Calculated properties

InN (P6<sub>3</sub>/mmc); r2SCAN; density 8.25 g/cm³; energy above competing phases 355 meV/atom; cohesive energy 3.34 eV/atom; states at Fermi level 0.01 per eV per atom; vs experimental value: InN (P63mc): density = 6.81 g/cm³ (298 K), cohesive energy = 3.86 eV per atom (heats of formation)
hexagonal WO<sub>3</sub> (P6/mmm); r2SCAN; density 6.45 g/cm³; cohesive energy 6.39 eV/atom; vs experimental value: WO3 (P21/c): density = 7.16 g/cm³, cohesive energy = 2439.8 kJ/mol (atomisation enthalpy at 298 K)